Simulation summary

DFT (PBEsol) gives a (11-20)-oriented film of AuAg (about 9 Å thick ({110} on the underlying cubic axes), with Pd for the outermost Ag) a vacuum work function of 4.90 eV. WC gives the (001) surface of BaLa2HfO6 [P21/c] (17.4 Å film) a calculated E_gap of 3.37 eV. DFT (PBE) predicts that a neutral vacant nitrogen site in wurtzite AlN (under -1.5% of biaxial strain in the (0001) plane, 36-atom cell) has a largest atomic spin magnetic moment of 0.087 μB. DFT (PBE) gives a (10-10) film of PtTe2 (about 14 Å thick, with Se for the outermost Te) a mean NN distance of 2.644 Å, a vertical height h between the lowest and highest atoms of 12.26 Å and a nearest-neighbor distance between a substituted site and the rest of the film of 2.555 Å. DFT (PBEsol) gives the (11-20) face of hexagonal BaS [P6_3/mmc, #194] (6.6 Å film) a surface energy σ of 0.70 J m⁻². r2SCAN meta-GGA gives fluorine replacing carbon (site 4 of 4) in tetragonal Si2C3 [I-4m2, #119] (1 in 30) a calculated largest energy gap near the Fermi level of 1.554 eV and a calculated E_LUMO − E_HOMO of 0.000 eV. DFT (PBEsol) gives the (11-20) face of hexagonal CrNbC2 [P-6m2, #187] (8.7 Å film) (remark: doubtful) a mean density of states in a window of roughly ±0.2 eV centred on EF of 0.757 states/eV per atom. DFT-LDA gives YB6 [Pm-3m] a ΔHf of -0.41 eV per atom. DFT (PBEsol) predicts that the (10-10) face of hexagonal SiC [P6_3/mmc, #194] (5.0 Å film) has a conduction band minimum below the vacuum level of 5.75 eV. As measured, SiC (phase not stated) has an electron affinity of 4 eV. MACE-MPA-0 (machine-learned potential) predicts that Y2ScGaN4 [Cm] has a mean atomic volume of 13.1 A^3/atom. PET-MAD-S 1.6 (machine-learned potential) predicts that the (110) surface of rock-salt YN [Fm-3m] (5.1 Å film) has a surface energy σ of 2.73 J m⁻². DFT (PBE) predicts that a (100)-oriented film of Ti2BC (about 9 Å thick (on the ordered crystal's own axes), with Mn for the outermost Ti) has a mean density of states in a window of roughly ±0.2 eV centred on EF of 0.700 states/eV per atom. DFT (PBE) gives the (100) face of tetragonal ZrSiSe [P4/nmm, #129] (7.2 Å film) (remark: doubtful: it includes the strain energy of another functional's geometry) a surface energy σ of 1.46 J m⁻². r²SCAN+D3(BJ)-ATM predicts that the (11-20) face of rhombohedral BP [R-3m, #166] (9.7 Å film) has an E_vac − E_VBM of 5.48 eV. PW91 gives the (10-10) face of trigonal SiAl2 [P-3m1, #164] (7.4 Å film) a vacuum work function of 4.16 eV. optB88-vdW gives a sheet of NbSnPtSe4S2 a mixing enthalpy ΔH_mix with respect to NbSnPtS6 and NbSnPtSe6 in the same 2D structure of 2.081 meV per atom.